Crystal  Space group  System  Theory  Remark  Result
ZrN  Fm3̄m  Co dissolved, chemical potentials bounded by the elemental phases or spontaneous vacancy formation, competing compounds not considered  r2SCAN  this method missed its lab check  equilibrium activation energy of diffusion by Zr vacancies, from its most stable site (Zr-rich) 6.48 eV; equilibrium activation energy of diffusion by N vacancies, from its most stable site (Zr-rich) 2.96 eV; equilibrium activation energy of diffusion by Zr vacancies, from its most stable site (N-rich) 3.03 eV; equilibrium activation energy of diffusion by N vacancies, from its most stable site (N-rich) 8.38 eV
SiO₂ (amorphous, ordinary density, from bond switching)  -  one CO molecule  transition-state theory on r2SCAN+rVV10  not checked against measurements; the glass is a bond-switching model; uncertain by an order of magnitude or more; a real film may be far more permeable  log10 of the permeability in mol/(m s Pa) (dilute gas, 25 °C, median over 5 cells) -27.2; log10 of the permeability in mol/(m s Pa) (dilute gas, 200 °C, median over 5 cells) -22.9; log10 of the permeability in mol/(m s Pa) (dilute gas, 400 °C, median over 5 cells) -20.7; log10 of the permeability in mol/(m s Pa) (dilute gas, 900 °C, median over 5 cells) -18.4